Simulation summary

formula  symmetry  functional  result
F$_6$HgPb  #148  HSE06  calculated minimum direct band gap 3.08 eV
Cl$_6$LiTl$_3$  #225  HSE06  calculated VBM–CBM gap 2.95 eV
(10$\bar{1}$0)-oriented hexagonal Cu$_5$Gd surface  -  PET-MAD  transition-state energy for NH$_3$ dissociation (MLIP energies and geometries) -0.28 eV; adsorption energy of intact NH$_3$ from a machine-learned potential, with geometries optimized by the same potential -1.03 eV; MLIP energy of adjacent coadsorbed NH$_3$ fragments (MLIP-relaxed structures) -2.04 eV
CsPt  #63  PBE  crystal density 7.17 g/cm³; cohesive energy per atom 3.19 eV atom⁻¹; density of states at the Fermi energy 0.65 per eV per atom
HO–Si(O)–S–Si–NH$_2$ surface dimer at −1% strain  -  VASP (PBE, initial state)  N 1s core-level shift -0.65 eV; ΔBE(Si 2p, left atom) 0.89 eV
CsRu4P3  P4/mmm  r²SCAN+rVV10  magnetic moment 0.00 μB per atom
CdK$_2$O$_4$Si  #7  r²SCAN  magnetic moment 0.00 μB per atom
B$_2$Mg$_3$O$_6$  #58  PBEsol  magnetic moment 0.00 μB per atom